Crystal	Space group	Functional	Result
La5Si3	I4/mcm, No. 140	BEEF-vdW	spin moment of La 0.00 μB
La5Ge3	P63/mcm, No. 193	PBE+D3	spin moment of La 0.00 μB
C15 LaRu2	Fd-3m	vdW-DF3-opt2	spin moment of La 0.00 μB; spin moment of Ru 0.00 μB
dhcp lanthanum	P63/mmc, No. 194	optB88-vdW	spin moment of La 0.00 μB